GeSc2Se2Te2 [I-4m2] (+3% uniaxial strain along [100]) was studied in PBEsol, where its c lattice constant equals 11.41 Å, its density ρ equals 5.213 g cm⁻³, its mean NN distance equals 2.763 Å, its shortest Ge–X distance (X in the first shell) equals 2.792 Å, its distance from germanium to the furthest atom in its first coordination sphere equals 2.915 Å and its average transverse strain equals -0.308 %.

Within PBE, CuAu-ordered GaP0.5As0.5 [P-4m2] (-1% biaxial strain in the (100) plane) is found to have a c lattice constant of 5.568 Å, a density ρ of 4.649 g cm⁻³, a mean NN distance of 2.406 Å, a shortest As–X distance (X in the first shell) of 2.448 Å, a distance from arsenic to the furthest atom in its first coordination sphere of 2.459 Å and a perpendicular strain ε⊥ along the (100) normal of 0.521 %.

In the lab, unstrained CuAlS2 (I-42d) shows a density of 3.45 g/cm³. In the lab, unstrained CuAlS2 (chalcopyrite, I-42d) shows a = 5.323, c = 10.44 Å (298 K). Within PBE, chalcopyrite CuAlS2 (+1% uniaxial strain along [100]) is found to have a c lattice constant of 10.51 Å, a density ρ of 3.410 g cm⁻³, a mean NN distance of 2.293 Å, a shortest S–X distance (X in the first shell) of 2.282 Å, a distance from sulfur to the furthest atom in its first coordination sphere of 2.327 Å and an average transverse strain of -0.365 %.

Experimentally, unstrained SiO2 (high tridymite, P63/mmc) has a density of 2.2 g/cm³ (high-temperature form). Experimentally, unstrained SiO2 (high-tridymite, hexagonal, P63/mmc) has a = 5.03, c = 8.22 Å. Within r2SCAN, β-tridymite SiO2 (-1.6% biaxial strain in the (10-10) plane) is found to have a c lattice constant of 8.405 Å, a density ρ of 2.001 g cm⁻³, a mean NN distance of 1.592 Å, a shortest O–X distance (X in the first shell) of 1.589 Å, a distance from oxygen to the furthest atom in its first coordination sphere of 1.601 Å and a perpendicular strain ε⊥ along the (10-10) normal of 1.562 %.

ordered Hf0.75Zr0.25O2 [P-4m2] (+2% biaxial strain in the (100) plane) was studied in PBEsol, where its c lattice constant equals 10.51 Å, its density ρ equals 9.315 g cm⁻³, its mean NN distance equals 2.059 Å, its shortest Hf–X distance (X in the first shell) equals 2.046 Å, its distance from hafnium to the furthest atom in its first coordination sphere equals 2.080 Å and its perpendicular strain ε⊥ along the (100) normal equals -1.523 %.

Measurements on unstrained Tm (P63/mmc) find a density of 9.332 g/cm³ (293 K). Measurements on unstrained Tm (hcp, P63/mmc) find c = 5.573 Å (powder, 293 K, X-ray diffraction). hcp Tm [P63/mmc] (-3% uniaxial strain along [11-20]) was studied in PBEsol, where its c lattice constant equals 5.771 Å, its density ρ equals 9.197 g cm⁻³, its mean NN distance equals 3.414 Å, its shortest Tm–X distance (X in the first shell) equals 3.414 Å, its distance from thulium to the furthest atom in its first coordination sphere equals 3.537 Å and its average transverse strain equals 0.888 %.

Within PBEsol, Y2InGaO6 [P-6m2] (+1% uniaxial strain along [11-20]) is found to have a c lattice constant of 11.76 Å, a density ρ of 5.766 g cm⁻³, a mean NN distance of 2.056 Å, a shortest In–X distance (X in the first shell) of 2.078 Å, a distance from indium to the furthest atom in its first coordination sphere of 2.118 Å and an average transverse strain of -0.352 %.

Ni4AuCuSn2 [R-3m] (-0.75% uniaxial strain along [11-20]) was studied in LDA, where its c lattice constant equals 20.77 Å, its density ρ equals 11.55 g cm⁻³, its mean NN distance equals 2.509 Å, its shortest Au–X distance (X in the first shell) equals 2.610 Å, its distance from gold to the furthest atom in its first coordination sphere equals 3.027 Å and its average transverse strain equals 0.367 %.